Computed values

* underdense amorphous InGaZnO4 of density 5.53 g/cm³, Zn atom (bonded to 4 O; 3.16 Å from the defect) at an O vacancy holding one H (charge -1; as H on metal; the missing O was bonded to 2 In and 1 Ga; nearest metals In at 1.9 Å, Ga at 1.9 Å, In at 2.1 Å, Zn at 3.9 Å and Zn at 3.9 Å): r2SCAN (remark: such values missed their lab check; a learned potential made the glass; metals trap two of the electrons, and in HSE06 such forms are almost never as stable as charge +1) ⁶⁷Zn C_Q -8.5 MHz, asymmetry parameter η of the electric field gradient tensor 0.70